First-principles data

According to RPBE ΔSCF on r2SCAN+rVV10 geometries, a C atom (bonded to H and 2 N, and to Ru of the surface; one of 2 alike) of intact adsorbed 1,2,4-triazole on adsorbate-free Ru(0001) (coverage 0.99 per nm²) (remark: its lab check passed, but had no case like this) has an E<sub>B</sub>(C 1s) (E<sub>F</sub> = 0, calibrated to one experimental line) of 285.71 eV.